| Compound | Symmetry | Theory | Remark | Result |
|---|---|---|---|---|
| RhSn2Sr3 | Pnma | DFT (r2SCAN) | - | heat of formation -0.64 eV atom⁻¹ |
| La2Pd4Sb3Zn | P-4m2 | DFT (r2SCAN) | - | spectral reflectance R(λ) at 450 nm 40 %; spectral reflectance R(λ) at 550 nm 44 %; spectral reflectance R(λ) at 633 nm 47 %; spectral reflectance R(λ) at 650 nm 47 % |
| Ti2VB4 | Immm | DFT (r2SCAN) | - | mean net atomic charge of Ti from Bader analysis 1.27 e; mean net atomic charge of V from Bader analysis 1.31 e; mean net atomic charge of B from Bader analysis -0.96 e |
| AgAs2Ga3Se2 | P-4m2 | DFT (r2SCAN) | - | mean atoms-in-molecules (AIM) basin volume for Ag 23.7 Å3; mean atoms-in-molecules (AIM) basin volume for Ga 16.1 Å3; mean atoms-in-molecules (AIM) basin volume for As 28.6 Å3; mean atoms-in-molecules (AIM) basin volume for Se 30.8 Å3 |
| PdSiZr4 | P4/mcc | DFT (r2SCAN) | metallic, and in good metals electrons carry most of the heat | bulk/shear modulus ratio 2.46; P-wave velocity VP 5.35 km/s; shear sound velocity 2.75 km/s; mean acoustic wave velocity 3.08 km/s; ΘD 338 K; theoretical minimum κL 0.82 W/mK |
| B4Co11Y3 | P6/mmm | DFT (r2SCAN) | - | volumetric mass density 7.49 g cm⁻³ |
| Ir4Sc3Si4 | Immm | DFT (r2SCAN) | - | spectral reflectance R(λ) at 450 nm 46 %; spectral reflectance R(λ) at 550 nm 45 %; spectral reflectance R(λ) at 633 nm 47 %; spectral reflectance R(λ) at 650 nm 47 % |
| Al5Fe6V | P2/m | DFT (r2SCAN) | - | heat of formation -0.19 eV atom⁻¹ |
| B2Co2Ho | I4/mmm | DFT (r2SCAN) | - | EFG Vzz (Co) 1.30 ×10²¹ V/m²; EFG asymmetry parameter η at the Co site 0.00; magnitude of e²qQ/h at the Co site 13.2 MHz; highest NQR transition frequency for Co 2.82 MHz; EFG Vzz (B) 1.00 ×10²¹ V/m²; EFG asymmetry parameter η at the B site 0.00 |
| NdTe | Fm-3m | r2SCAN+rVV10 | - | compression modulus 66 GPa |
| Na3Hg2F8 | C2/m | hybrid DFT (HSE06) | - | theoretical band gap Eg 0.00 eV |
| B2GaNb5 | I4/mcm | DFT (r2SCAN) | - | volume-normalised absorption cross-section of a small spherical particle in water over 400–700 nm 12 μm²/μm³; volume-normalised absorption cross-section of a small spherical particle in water over 700–1350 nm 4.3 μm²/μm³ |